r2SCAN run on Hf3GeN (space group Cmcm) finished: modulus of rigidity (G) = 102 GPa, E = 259 GPa
r2SCAN run on Sc3SiTe2 (space group P-3m1) finished: modulus of rigidity (G) = 43 GPa, E = 106 GPa
r2SCAN run on Y2IrGe (space group P21/m) finished: modulus of rigidity (G) = 31 GPa, E = 83 GPa
r2SCAN run on Ti5Sn3O (space group P63/mcm) finished: modulus of rigidity (G) = 70 GPa, E = 177 GPa
r2SCAN run on α-PbO2-type calcium chloride finished: modulus of rigidity (G) = 12 GPa, E = 32 GPa
r2SCAN+rVV10 run on HgIn2Se3 (space group C2/m) finished: modulus of rigidity (G) = 8 GPa, E = 21 GPa
r2SCAN run on Sc3Ti5N8 (space group R-3m) finished: modulus of rigidity (G) = 195 GPa, E = 469 GPa
r2SCAN run on ScPd5Sb (space group P4/mmm) finished: modulus of rigidity (G) = 55 GPa, E = 147 GPa
r2SCAN+rVV10 run on Ru2Al3 (space group I4/mmm) finished: modulus of rigidity (G) = 124 GPa, E = 307 GPa
r2SCAN run on Y5Pt2O12 (space group C2/m) finished: modulus of rigidity (G) = 70 GPa, E = 184 GPa
r2SCAN+rVV10 run on Ga2Se5 (space group C2/m) finished: modulus of rigidity (G) = 16 GPa, E = 39 GPa
r2SCAN+rVV10 run on Ba(SH)I (space group P63mc) finished: modulus of rigidity (G) = 7 GPa, E = 19 GPa
r2SCAN run on Ti6ZnSn (space group Pm-3) finished: modulus of rigidity (G) = 62 GPa, E = 157 GPa
r2SCAN run on Ti10Ga3As3 (space group P-62m) finished: modulus of rigidity (G) = 82 GPa, E = 206 GPa
r2SCAN run on Ba2Al3Ge (space group Pmm2) finished: modulus of rigidity (G) = 34 GPa, E = 81 GPa
LDA run on Sr2CaRh (space group Cmcm) finished: modulus of rigidity (G) = 14 GPa, E = 34 GPa